Calculated properties

Compound, Space group, Case, Method, Remark, Result
Ti3GaC, Cmmm, -, r²SCAN+D3(BJ)-ATM, -, N(E) within ~0.4 eV of E_F 0.625 states/eV per atom
FePt3, P6_3/mmc, "neutral vacant Fe site, 24-atom host supercell", DFT-PBEsol, -, N(E) within ~0.4 eV of E_F 0.999 states/eV per atom; DOS spin polarization near E_F -14.30 %; total spin magnetic moment of the cell 20.74 Bohr magnetons; highest spin magnetic moment among all atomic sites 3.202 Bohr magnetons
SnPt3Se8, P-3m1, "In dopant on a Pt site (site 1 of 2), on 1 of 9 sublattice sites", optB88-vdW, -, N(E) within ~0.4 eV of E_F 0.193 states/eV per atom
Ti2WMoTe8, P-6m2, "neutral vacant Te site (site 1 of 4), 48-atom host supercell", HSEsol, -, N(E) within ~0.4 eV of E_F 0.137 states/eV per atom
PdPt3Ge2, Pmc2_1, -, HISS, -, N(E) within ~0.4 eV of E_F 0.139 states/eV per atom
L12 Ni3Ge, Pm-3m, "As substituting for Ge, 12.5% As", BEEF-vdW, "doubtful: the average over energy may be far from the value at the Fermi level itself, and can even change the other way", N(E) within ~0.4 eV of E_F 0.708 states/eV per atom
TiSnSSe3, Cm, -, SG4, doubtful, N(E) within ~0.4 eV of E_F 0.325 states/eV per atom
SnSi15, P3m1, "neutral vacant Si site (site 9 of 15), 64-atom host supercell", r²SCAN+SOC, -, N(E) within ~0.4 eV of E_F 0.087 states/eV per atom
GdAuCu4, F-43m, "neutral Au vacancy, 24-atom cell", DFT-r2SCAN, -, N(E) within ~0.4 eV of E_F 0.446 states/eV per atom; DOS spin polarization near E_F -2.05 %; total spin magnetic moment of the cell 28.89 Bohr magnetons; highest spin magnetic moment among all atomic sites 6.833 Bohr magnetons
Ti3NbMoAl3, P4mm, "Ga dopant on an Al site (next to 4 Al, 4 Nb and 4 Ti), on 1 of 12 sublattice sites", DFT-PBEsol, -, N(E) within ~0.4 eV of E_F 0.935 states/eV per atom
Ti3TaC2N2, R-3m, "vanadium dopant on a Ta site, on 1 of 4 sublattice sites", DFT-PBEsol, -, N(E) within ~0.4 eV of E_F 0.377 states/eV per atom
Co2NiIr2Al5, Cm, -, DFT-r2SCAN, -, N(E) within ~0.4 eV of E_F 0.280 states/eV per atom; DOS spin polarization near E_F 38.08 %; highest spin magnetic moment among all atomic sites 1.007 Bohr magnetons; ΔE_mix vs. C2/m Co2Ni3Al5 and C2/m Co2Ir3Al5 -13.03 meV/atom